Simulation summary

formula; space group; functional; density of states within about 0.2 eV of the Fermi level [states/eV per atom]
NbZrPb2O6; P4/mmm, no. 123; LDA; 0.348